DFT results

* InGaZnO4 with an amorphous structure, H that isn't a hydroxyl's at an O vacancy holding one H (charge 0; with one electron trapped on metals): HSE06 on r2SCAN geometries (remark: not checked against measurements; a learned potential made the glass; such forms are almost never the stable ones; most sites may ionize in a larger cell; some sites aren't minima in HSE06; some sites ionize in HSE06; some sites have a separate and much higher structure than the next lower charge's) isotropic ¹H hyperfine coupling, mean over the 3 sites where it's bonded to 2 In 70 MHz, mean isotropic hyperfine coupling constant of ¹H over the 3 sites bonded to 1 In and 1 Ga 68 MHz, mean isotropic hyperfine coupling constant of ¹H over the 6 sites bonded to 1 In and 1 Zn 54 MHz, isotropic ¹H hyperfine coupling, mean over the 6 sites where it's bonded to 2 Zn 58 MHz
* amorphous In-Ga-Zn-O (In:Ga:Zn = 2:3:1), O atom (bonded to 2 In, 1 Ga and 1 Zn; 2.74 Å from the defect) at an O vacancy holding one H (charge +1; as H on metal; the missing O was bonded to 1 In, 1 Ga and 1 Zn; nearest metals In at 1.7 Å, Zn at 2.1 Å, Ga at 2.4 Å, In at 3.2 Å and In at 3.4 Å): LAK on r2SCAN geometries (remark: such values missed their lab check; a learned potential made the glass; includes a lasting rearrangement of the glass) ¹⁷O NMR quadrupolar coupling parameter C_Q -2.29 MHz
* elementary step HI* + Cl* ⟶ HCl* + I* on Cl-precovered Ir(111) at 7.8 Cl per nm², simulation cell of 1.03 nm² in the surface plane: r2SCAN+rVV10//rev-vdW-DF2 (remark: the same calculation in rev-vdW-DF2 missed its lab check on clean surfaces' barriers; the layer rearranges into a higher form than its reference, and a lower one may exist; the barrier may be too high, as the path starts above the reactants' lowest state; the search may have missed a lower arrangement of the layer) transition-state energy relative to the separately adsorbed reactants 1.11 eV, activation barrier for the back reaction starting from separately adsorbed products 1.85 eV
* reaction CoCp(CO)2* → Co(CO)2* + (Cp)* on Co/Si-terminated CoSi(100) precovered with 5.1 I per nm², simulation cell of 1.56 nm² in the surface plane: harmonic transition-state theory on RPBE//rev-vdW-DF2 (remark: DFT didn't follow the whole path; may be too fast, as any rise to the separated fragments isn't counted) log10(reaction probability per collision from the gas) at 300 °C, site blocking by the layer ignored -37.0
* H-decorated V_N near the interface between Al2O3 and Al0.25Ga0.75N(0001), depth 1.5 Å in the Al0.25Ga0.75N, Ga-polar (0001) face against Al2O3, interface 1: HSE06 (remark: one site in one model; the defect moves or rebonds away from this site; includes a wider rearrangement of the stack; not checked against measurements) energy cost of removing the bound H as a free atom with E_F at the conduction band edge of Al0.25Ga0.75N 2.20 eV
* Fe3 cluster adsorbed on monolayer MoSe2, lowest-energy structure found, unreacted with the surface: r2SCAN+rVV10 (remark: this method missed its lab check; rests on an intact structure that is metastable against reacting with the surface) binding energy per atom relative to isolated adatoms (positive = bound) 0.55 eV, adatom detachment energy (one atom, final state an isolated adatom) 1.31 eV, per-atom energy with the bulk metal as zero 2.67 eV, per-atom atomisation energy of the adsorbed cluster into gas-phase atoms, leaving the clean slab 2.21 eV
* amorphous indium-zinc oxide (2:1 In:Zn), In atom (with a share of the trapped electrons; neighbours O at 2.06, 2.14 and 2.16 Å; nearest metal Zn at 2.99 Å; 1.23 Å from the defect) at an O vacancy (charge 0; the missing O was bonded to 3 In and 1 Zn; nearest metals In at 1.2 Å, In at 2.2 Å, In at 2.4 Å, Zn at 2.6 Å and In at 3.6 Å): r²SCAN (remark: not checked against measurements; a learned potential made the glass; it may ionize in a larger cell; with the core hole its sign may differ) initial-state In 1s core-level binding energy shift relative to the In average in the defect-free film 0.28 eV, initial-state In 1s core-level binding energy shift relative to the same atom in the defect-free structure 0.84 eV
* gas-phase dissociation PtHMe(cod) → PtH(cod) + CH3, cod: 1,5-cyclooctadiene: ωB97M-V//ωB97X-D3(BJ) (remark: not checked against measurements) BDE(0 K) 3.08 eV
* amorphous HfO2/amorphous In2O3 heterostructure, In atom (bonded to 5 O at 2.08 to 2.15 Å; 3.3 Å from the defect's centre; 1.4 Å into the amorphous In2O3 from the interface) at an O vacancy with 2 La in place of 2 Hf beside it (charge +2; 1.5 Å into the amorphous HfO2 from the interface) in a stack: PBEsol ΔSCF on HSE06 geometries (remark: atoms' shifts narrowly missed their lab check; one small model of the interface; includes a wider rearrangement of the stack) indium 3d binding energy minus its average over the interior of the amorphous In2O3 lacking the defect 0.29 eV, initial-state component of the In 3d binding-energy shift, referenced to the average peak position inside the pristine a-In2O3 0.30 eV, screening contribution to the In 3d binding-energy shift with respect to the average inside the a-In2O3 without the defect -0.01 eV
* bare Ru(0001), ordered monolayer of the amine C18H39N (R-NH2 → RNH2*, R = octadecyl), 4.54 molecules per nm², 2 per cell: rev-vdW-DF2 (remark: this kind of calculation missed its lab check) height of the monolayer's topmost atom above that of the uncoated surface, excluding hydrogen atoms 20.2 Å
* atomic N adsorbed on AlN(0001), with three F for every four top Al atoms, adsorbate surface density 1.00 × 10¹⁸ m⁻²: rev-vdW-DF2//r2SCAN+rVV10 (remark: not checked against measurements; the slab has an unscreened polarization field; a bond of the surface opens) electronic adsorption energy ΔE_ads, exothermic negative -2.69 eV, binding energy relative to ½ N2 (negative = more stable than ½ N2) 2.46 eV
* cubic Pt (Fm-3m), substitutional V on the Pt site at the maximum of the generalized stacking fault energy (GSFE) curve for 1/6[11-2] slip on the (111) plane: RPBE on r2SCAN geometries (remark: not checked against measurements; the reference site may not be converged; this method finds another magnetic state) segregation energy at the site closest to the fault plane (negative = bound) 0.021 eV, minimum segregation energy among sites near the fault, negative if attractive -0.041 eV
* the aqueous cleavage of the Sn-O bond of Sn(OH)3-OIn(OH)2(H2O) (a cluster model of an oxide of In, Ga, Zn or Sn, such as IGZO or ITO) by water, 3 further explicit waters, in pure water, hydrolysis: r2SCAN-D4/SMD//B3LYP-D4 (remark: this method missed its lab check; the metal has fewer neighbors than in many solids, so may react far more easily than its film; the metal may hold too few waters; ωB97M-V's barriers on metals are below measured ones; forms with a further bridge, which can be much lower, were left out) Gibbs free energy of activation ΔG‡ at 25 °C for the greatest climb from the reactants or any previously reached minimum 44.9 kJ/mol, log10 of the per-bond transition state theory rate in s⁻¹ at 25 °C in pure H2O 4.9
* Si-O bond breaking in silicon oxynitride (modeled by the cluster Si(NH2)3-OSiH3) by H2O with assistance from NH3 in aqueous solution, associative pathway, 3 additional explicit waters, etchant concentration 1 mol/L: r2SCAN-D4/SMD//B3LYP-D4 (remark: this method missed its lab check) G(reactant complex) − G(separated reactants) at 25 °C 13.9 kJ/mol, Gibbs energy of activation for TS1 measured from the separated reactants (Si-O formation and H transfer, 25 °C) 34.2 kJ/mol, Gibbs free energy at 25 °C of adduct intermediate Int1 referenced to the infinitely separated reactants 35.7 kJ/mol, ΔG of the second intermediate vs. separated reactants (adduct, 25 °C) -14.4 kJ/mol, ΔG‡ for Si-O bond cleavage via TS3 measured from the separated reactants at 25 °C 51.1 kJ/mol, ΔG(separated reactants → product complex) at 25 °C -29.3 kJ/mol
* initially bare Si(111)-(2×2) adatom–rest-atom surface after adsorption of 3.9 HCl per nm², lateral cell area of 1.53 nm²: r2SCAN+rVV10 (remark: a rebuilt layer, which a real surface needn't reach) average Bader charge on added H atoms coordinated to 1 Si -0.65 e, ⟨d(H–Si)⟩ for added H bonded to 1 Si 1.488 Å
* HfO2 (Pca21), Ti on Hf's site, charge +2, spin 1, about C1 symmetry, nucleus: Ti with 7 O at 1.91 to 2.25 Å, part of the defect, 2.25 Å from the atom with the most spin: r2SCAN on HSE06 geometries (remark: a lower, rearranged state exists; the electron may be partly the host's own) N↑ − N↓ in the atom's Voronoi cell -0.052 electrons
* argutite (GeO2), silicon–silicon defect pair (SiGe–SiGe), net charge 0 e: r²SCAN QTAIM charge of a single O atom 0.7 Å away from the defect centre -1.50 e, 3-atom average of the O net atomic charge (Bader) at 2.1 Å from the defect center -1.41 e, 2-atom average of the O net atomic charge (Bader) at 2.5 Å from the defect center -1.39 e, 2-atom average of the Ge net atomic charge (Bader) at 2.6 Å from the defect center 2.57 e, 3-atom average of the O net atomic charge (Bader) at 2.8 Å from the defect center -1.41 e, QTAIM charge of a single O atom 3.4 Å away from the defect centre -1.40 e
* single Cl atom on IrAl(110) (Al/Ir termination) with 6.8 preadsorbed Al(CH3) per nm², simulation cell of 1.02 nm² in the surface plane: rev-vdW-DF2 (remark: the layer rearranges into a higher form than its reference, and a lower one may exist; an adsorbed state may be short-lived) minimum adsorbate–surface Cl–Al distance 2.52 Å, minimum adsorbate–surface Cl–Ir distance 2.54 Å
* wet-chemical step in which aqueous HF2⁻ breaks the Si-Cl bond on post-halogen-etch silicon (modeled as the cluster Si(SiH3)3-Cl), associative pathway, 2 additional explicit waters, etchant concentration 1 mol/L: r2SCAN-D4/SMD//B3LYP-D4 (remark: this method missed its lab check; in ωB97M-V/SMD it lies below a neighboring minimum, so is no barrier from that side) ΔG_TS1 relative to the sum of the isolated reactants (Si–F bond making, T = 25 °C) 21.0 kJ/mol
* the aqueous half-reaction [MoOF(OH)3(H2O)]⁻ + H⁺ + e⁻ ⇌ [MoF(OH)4(H2O)]⁻: ωB97M-V/SMD//B3LYP-D4 with 12 explicit outer waters (remark: the method's mean absolute error on like measurements is 0.19 V) standard-state reduction potential referenced to SHE -0.30 V
* single Ar atom on free-standing 1H-WSe2 (monolayer), two Se vacancies, one per face, at the shortest possible distance, translocation transition state: r2SCAN+rVV10 (remark: bonds of the sheet break open; new bonds form within the sheet) harmonic frequency of the adsorbate's highest mode (frozen substrate) 215 cm^-1, harmonic vib. freq. of the guest (2nd highest, frozen host) 192 cm^-1
* amorphous In-Ga-Zn-O (In:Ga:Zn = 1:3:6), 10 O atoms (those within 4 Å of the defect) at interstitial H (charge -1; as H on metal; nearest metals Zn at 1.6 Å, Zn at 1.9 Å, Zn at 2.7 Å, Ga at 2.9 Å and Zn at 3.3 Å): r²SCAN (remark: not checked against measurements; a learned potential made the glass; usually not the lowest form at this charge; includes a lasting rearrangement of the glass; without the cell's charged background, about 0.2 eV higher per unit of positive charge) average defect-induced change in the initial-state O 1s binding energy of the same atoms -0.12 eV
* reaction producing AlCl2(OOH)(H2O) plus Al(OH)3(H2O) from Al(OH)2(OAlCl2(H2O))(H2O) and H2O2 in aqueous medium, 1 M in pure H2O, no dissociation, no explicit solvent waters: ωB97M-V/SMD//B3LYP-D4 (remark: checked against only a few measurements) Δ_rG(25 °C) 56.7 kJ/mol, electronic reaction energy 72.0 kJ/mol
* the gas-phase dissociative ionization e⁻ + GaCl2(SMe) → GaCl2 + SMe⁺ (rearranged) + 2 e⁻: B2GP-PLYP-D3(BJ)//ωB97X-D3(BJ) (remark: not checked against measurements) thermochemical threshold at 0 K 11.19 eV